Computed values

Q: What does MACE-MPA-0+D3(BJ) (machine-learned potential) give for La2Si2O7 (space group Fd-3m) (-2.4% uniaxial strain along [001], other dimensions held)?
A: The lowest ω_opt(Γ) (< 0 if imaginary) is 52.19 1/cm.

Task: estimate the PET-OMat-S (machine-learned potential) result for trigonal ordered In0.5Al0.5Sb (space group P3m1) (keeping the InGaSb2 lattice).
Answer: lowest ω_opt(Γ) (< 0 if imaginary) 37.04 1/cm

Task: estimate the SevenNet-l3i5 (machine-learned potential) result for trigonal SnPb2Se2Te (space group P-3m1).
Answer: lowest ω_opt(Γ) (< 0 if imaginary) 27.15 1/cm

Q: What does PBE+D3(BJ) give for rhombohedral Sb2SSeTe (space group R3m) (+1.5% biaxial strain parallel to (0001), zero out-of-plane strain)?
A: The lowest ω_opt(Γ) (< 0 if imaginary) is 45.48 1/cm.

Q: What does r²SCAN give for wurtzite Si0.5Ge0.5 (space group P6_3mc)?
A: The lowest ω_opt(Γ) (< 0 if imaginary) is 78.53 1/cm.

Task: estimate the r²SCAN result for tetragonal Th2N2S (space group I4/mmm).
Answer: lowest ω_opt(Γ) (< 0 if imaginary) 40.75 1/cm, average high-frequency dielectric constant 7.362 and zero-frequency electronic refractive index (directional average) 2.713

Q: What does GGA-PBEsol give for cubic MgAuF3 (space group Pm-3m)?
A: The lowest ω_opt(Γ) (< 0 if imaginary) is 61.42 1/cm.

Q: What does PET-OMAD-S (machine-learned potential) give for monoclinic PbSi5Ge6 (space group C2)?
A: The lowest ω_opt(Γ) (< 0 if imaginary) is 50.76 1/cm.

Q: What does PET-OMAD-S (machine-learned potential) give for L12 Pt3Sn (space group Pm-3m)?
A: The lowest ω_opt(Γ) (< 0 if imaginary) is 92.20 1/cm.

Task: estimate the GFN1-xTB (tight binding) result for graphite (C) (space group P6_3/mmc).
Answer: lowest ω_opt(Γ) (< 0 if imaginary) 21.67 1/cm

Task: estimate the revPBE+D3(BJ) result for rock-salt LaAs (space group Fm-3m) (uniaxially strained by +1% along [111], zero transverse strain).
Answer: lowest ω_opt(Γ) (< 0 if imaginary) 139.3 1/cm

Q: What does GGA-PBE give for tetragonal LiFe2ZnAs2 (space group P4mm) ([001] axis strained uniaxially by +1%)?
A: The lowest ω_opt(Γ) (< 0 if imaginary) is 114.4 1/cm.

Task: estimate the PET-OMat-S (machine-learned potential) result for monoclinic RhCo7 (space group C2/m).
Answer: lowest ω_opt(Γ) (< 0 if imaginary) 103.3 1/cm

Q: What does EAM (force field) give for cubic Co3Au (space group Pm-3m)?
A: The lowest ω_opt(Γ) (< 0 if imaginary) is 137.1 1/cm.

Task: estimate the PET-OMat-S (machine-learned potential) result for tetragonal NiGa2Se4 (space group I-42m).
Answer: lowest ω_opt(Γ) (< 0 if imaginary) 68.27 1/cm

Q: What does LDA give for Al3As2Sb (space group I-4m2)?
A: The lowest ω_opt(Γ) (< 0 if imaginary) is 71.90 1/cm.